Simulation summary

AsI3 (space group R-3), +0.8% uniaxial strain along [1-100]; rev-vdW-DF2; electron effective mass 0.47 m_e
NaCrO2 (space group C2/m, #12), +3% equibiaxial strain in (001), other strain components zero; mBJ (remark: doubtful); electron effective mass 1.87 m_e
ordered Ga0.5Al1.5BN3 (space group P3m1, #156); LDA; electron effective mass 0.51 m_e
ZrSiO4 (space group Cmmm, #65), at 3 GPa; PBE; electron effective mass 0.59 m_e